* Y3AuAl3Si2 in P31m: DFT-HSE06 DOS near E$_{F}$ (about ±0.4 eV) 0.355 states/eV per atom
* SnSi8C in Cm: DFT-HSE06 DOS near E$_{F}$ (about ±0.4 eV) 0.097 states/eV per atom
* TiAg2Cu3Al4 in Cm: DFT-HSE06 DOS near E$_{F}$ (about ±0.4 eV) 0.361 states/eV per atom
* cubic Cd1 Lu1 Ni4 in F$\bar{4}$3m, neutral point defect $\mathrm{He_{i}}$, simulation box of 24 atoms: BEEF-vdW DOS near E$_{F}$ (about ±0.4 eV) 0.807 states/eV per atom